The 98 O atoms in amorphous In-Ga-Zn-O (In:Ga:Zn = 3:1:1) (quenched structure 7, no defects) was studied in HSE06 on r2SCAN geometries (remark: such values missed their lab check; a learned potential made the glass), where its absolute oxygen-17 quadrupolar coupling C_Q averaged over all oxygen atoms equals 3.47 MHz, its average magnitude of C_Q(¹⁷O) for the 35 O atoms bonded to 3 metals equals 5.07 MHz and its average magnitude of C_Q(¹⁷O) for the 62 O atoms bonded to 4 metals equals 2.59 MHz. Within HSE06 on r2SCAN geometries, the 81 O atoms in amorphous InZnO_x (In/Zn = 1/3) (quenched structure 6, no defects) (remark: such values missed their lab check; a learned potential made the glass) is found to have an absolute oxygen-17 quadrupolar coupling C_Q averaged over all oxygen atoms of 2.64 MHz, an average magnitude of C_Q(¹⁷O) for the 10 O atoms bonded to 3 metals of 3.84 MHz and an average magnitude of C_Q(¹⁷O) for the 71 O atoms bonded to 4 metals of 2.47 MHz. amorphous In-Ga-Zn-O (In:Ga:Zn = 2:1:1) (without defects) was studied in r²SCAN (remark: such values missed their lab check; a learned potential made the glass), where its ¹⁷O NMR quadrupolar coupling C_Q (mean absolute value, averaged over 8 melt-quench models) equals 3.50 MHz, its ¹⁷O ⟨abs(C_Q)⟩ (min over 8 quenched cells) equals 3.18 MHz, its highest per-sample mean magnitude of the ¹⁷O nuclear quadrupole coupling constant C_Q across 8 quenched samples equals 3.79 MHz, its 1σ variation of the mean ¹⁷O C_Q magnitude across 8 quenched samples equals 0.21 MHz, its mean size of the quadrupole coupling C_Q of ⁶⁷Zn, mean over 8 quenched samples equals 22.6 MHz and its minimum mean magnitude of the ⁶⁷Zn nuclear quadrupole coupling constant C_Q over 8 quenched samples equals 20.0 MHz. The 102 O atoms in amorphous In-Ga-Zn-O (In:Ga:Zn = 1:4:1) (quenched structure 4, no defects) was studied in r²SCAN (remark: such values missed their lab check; a learned potential made the glass), where its absolute oxygen-17 quadrupolar coupling C_Q averaged over all oxygen atoms equals 4.44 MHz, its average magnitude of C_Q(¹⁷O) for the 75 O atoms bonded to 3 metals equals 5.02 MHz and its average magnitude of C_Q(¹⁷O) for the 26 O atoms bonded to 4 metals equals 2.82 MHz. The 108 O atoms in amorphous InGaO_x (In/Ga = 2/1) (quenched structure 7, no defects) was studied in HSE06 on r2SCAN geometries (remark: such values missed their lab check; a learned potential made the glass), where its absolute oxygen-17 quadrupolar coupling C_Q averaged over all oxygen atoms equals 3.80 MHz, its average magnitude of C_Q(¹⁷O) for the 55 O atoms bonded to 3 metals equals 4.87 MHz and its average magnitude of C_Q(¹⁷O) for the 52 O atoms bonded to 4 metals equals 2.69 MHz.